Simulation summary

formula; symmetry; method; formation enthalpy [eV/atom]
Pb2STe3Zn2; C2/m, monoclinic; DFT-PBEsol; -0.26
Al4HfSc; F-43m, cubic; DFT-PBEsol; -0.47
Nb4Si3; I4/mmm, tetragonal; DFT-PBEsol; -0.45
Ga3Te4; C2/m; PET-OMat-S (machine-learned potential); -0.21